Computed values

With DFT-PBEsol, we obtain for In5Sb4Bi in R3m (+1.5% uniaxial deformation along [0001]) an energy relative to the unstrained cell of 1.536 meV/atom and a uniaxial stress, positive in tension of 0.912 GPa. With DFT-PBE, we obtain for SnMgAs2 in R3m (-1.5% uniaxial deformation along [0001]) an energy relative to the unstrained cell of 1.246 meV/atom and a uniaxial stress, positive in tension of -0.930 GPa. Calculations on ordered GaTe0.5S0.5 in R-3m (under biaxial strain of -0.5% in the (10-10) plane) with PET-OMat-S (machine-learned potential) yield an energy relative to the unstrained cell of -0.016 meV/atom and a mean in-plane stress, positive in tension of 0.093 GPa. With PET-MAD-S 1.6 (machine-learned potential), we obtain for ordered In0.5GaAl0.5Se3 in R3 (-3% uniaxial deformation along [0001]) an energy relative to the unstrained cell of 6.105 meV/atom and a uniaxial stress, positive in tension of -2.858 GPa. With CHGNet 0.3.0 (machine-learned potential), we obtain for Sc2YN3 in P-3m1 (under biaxial strain of +2% in the (10-10) plane) an energy relative to the unstrained cell of 8.051 meV/atom and a mean in-plane stress, positive in tension of 5.176 GPa. Calculations on CdZn2Te3 in I-4m2 (+4.5% shear strain between [001] and [110]) with Stillinger-Weber (force field) yield an energy relative to the unstrained cell of 4.299 meV/atom and a shear stress of 1.066 GPa. With MACE-MPA-0 (machine-learned potential), we obtain for Heusler Fe2MnSi (+2.4% strain along [111], no Poisson relaxation) an energy relative to the unstrained cell of 7.015 meV/atom and a uniaxial stress, positive in tension of 8.309 GPa. Calculations on AlCl3 in C2/m (under biaxial strain of -1.5% in the (001) plane) with PBE+D3(BJ) yield an energy relative to the unstrained cell of 3.301 meV/atom and a mean in-plane stress, positive in tension of -1.531 GPa. Calculations on SnGeSi2O8 in Pm (+1.5% biaxial strain in the (001) plane) with SevenNet-l3i5+D3(BJ) (machine-learned potential) yield an energy relative to the unstrained cell of 4.877 meV/atom and a mean in-plane stress, positive in tension of 5.568 GPa. Calculations on ordered Sn0.25Ge0.75 in P3m1 (shear strain of +1.5% between the [1-100] and [11-20] directions) with r²SCAN+rVV10 yield an energy relative to the unstrained cell of 0.685 meV/atom and a shear stress of 0.605 GPa. Calculations on InGa2Al3P6 in Pm (+0.5% biaxial strain in the (010) plane) with PET-OMat-S (machine-learned potential) yield an energy relative to the unstrained cell of 0.531 meV/atom and a mean in-plane stress, positive in tension of 0.788 GPa. With MEAM (force field), we obtain for fct PtFe (under biaxial strain of +0.8% in the (001) plane) an energy relative to the unstrained cell of 1.018 meV/atom and a mean in-plane stress, positive in tension of 1.481 GPa. Calculations on AlMn2O4 in Imma (under biaxial strain of +0.5% in the (001) plane) with DFT-PBE yield an energy relative to the unstrained cell of 0.400 meV/atom and a mean in-plane stress, positive in tension of 1.255 GPa. With GFN1-xTB (tight binding), we obtain for 10H-SiC in P3m1 (-3.6% uniaxial deformation along [0001]) an energy relative to the unstrained cell of 20.28 meV/atom and a uniaxial stress, positive in tension of -16.07 GPa. Calculations on ordered BaZr0.5Ti0.5O3 in P4/mmm (+4.5% uniaxial deformation along [001]) with PET-OMat-S+D3(BJ) (machine-learned potential) yield an energy relative to the unstrained cell of 9.522 meV/atom and a uniaxial stress, positive in tension of 3.690 GPa. Calculations on ordered Mg0.5Zn0.5O in R-3m (+1.5% uniaxial deformation along [11-20]) with DFT-PBEsol yield an energy relative to the unstrained cell of 1.503 meV/atom and a uniaxial stress, positive in tension of 3.523 GPa.